Ca2Pt2Ga [C2/m, No. 12]
functional: r2SCAN-L
cell volume per atom: 21.3 Å^3/atom

La2O2Te [P-3m1, No. 164]
functional: MACE-MPA-0 (machine-learned potential)
remark: without LO-TO splitting
highest phonon wavenumber at q = 0 (without LO–TO splitting): 329 cm⁻¹

BeZnGe2Sb4 [I-4, No. 82]
functional: DFT (PBEsol)
formation energy: 0.05 eV per atom

Li3VO4 [I-42m, No. 121]
functional: r2SCAN meta-GGA
unit cell dimension a: 4.416 Å
c lattice constant: 8.606 Å
ρ: 2.687 g/cm3
mean nearest-neighbor separation: 1.808 Å

TlCu2Bi [Pmmn, No. 59]
functional: WC
DOS within ~0.2 eV of E_F: 0.380 states/eV per atom

RbAu2PSe4 [I222, No. 23], at 1.5 GPa
functional: HSE06 hybrid DFT
cell volume per atom: 28.1 Å^3/atom

LaAgO2 [P6_3/mmc, No. 194]
functional: r2SCAN meta-GGA
lowest zone-center optical phonon frequency (negative if imaginary): 24.35 cm⁻¹

ordered Cs0.2K0.8H [C2/m, No. 12], -1% biaxial strain in the (001) plane
functional: r2SCAN meta-GGA
static dielectric constant κ: 8.3

ordered Y2Se2.5S0.5 [P-1, No. 2]
functional: SCAN+rVV10
cell volume per atom: 27.8 Å^3/atom

hexagonal close-packed Ba, started as hcp
functional: OFR2
DOS within ~0.2 eV of E_F: 1.682 states/eV per atom
E − E_bcc: 24.63 meV per atom

InGa3PSb3 [Cm, No. 8]
functional: DFT-LDA
DOS within ~0.2 eV of E_F: 0.383 states/eV per atom

AuAlS2 [P2/c]
functional: r2SCAN meta-GGA
calculated band gap: 0.93 eV

D019 YMg3 [P63/mmc]
functional: HSE06 hybrid DFT
remark: doubtful: it includes the strain energy of another functional's geometry
formation energy: -0.10 eV per atom

ScRuGa [Imma, No. 74]
functional: r2SCAN+SOC
formation energy: -0.64 eV per atom

YRhH6 [R-3m, No. 166]
functional: r2SCAN meta-GGA
Debye temperature derived from elastic moduli: 509.6 K

TaNb3Ru6 [Amm2]
functional: DFT (PBEsol)
cell volume per atom: 15.3 Å^3/atom

YNiP2 [I-4m2, No. 119]
functional: DFT (PBEsol)
DOS within ~0.2 eV of E_F: 0.315 states/eV per atom
average v_F: 6.039 10⁵ m/s
VRH shear modulus G: 85.80 GPa
Young's modulus (Voigt–Reuss–Hill average): 212.1 GPa
elastic modulus C11: 226.4 GPa
elastic modulus C12: 91.04 GPa

FeMn3B2 [Fmm2, No. 42]
functional: r2SCAN meta-GGA
DOS within ~0.2 eV of E_F: 0.933 states/eV per atom

Cs2AcLaTeS3 [Pm, No. 6]
functional: DFT (PBEsol)
lowest zone-center optical phonon frequency (negative if imaginary): 31.48 cm⁻¹
mean electronic dielectric constant ε_∞: 5.202
static refractive index n(0) averaged over directions: 2.281

Zr3S4Te2 [P3m1]
functional: vdW-DF3-opt2
cell volume per atom: 24.8 Å^3/atom

Mo7Rh [P4/mmm]
functional: DFT (PBEsol)
cell volume per atom: 15.2 Å^3/atom

In4NP3 [Amm2, No. 38]
functional: PET-MAD-S 1.6 (machine-learned potential)
lowest zone-center optical phonon frequency (negative if imaginary): 52.84 cm⁻¹

Ba2Au2Sn [Immm, No. 71], +1.5% biaxial strain in the (100) plane
functional: DFT (PBEsol)
DOS within ~0.2 eV of E_F: 0.354 states/eV per atom
elastic strain energy: 2.507 meV per atom
mean in-plane stress σ_∥ (positive = tensile): 0.905 GPa

Mg2Cd2HgTe5 [R3m, No. 160], at 4.5 GPa
functional: HSE06 hybrid DFT
lowest zone-center optical phonon frequency (negative if imaginary): 16.24 cm⁻¹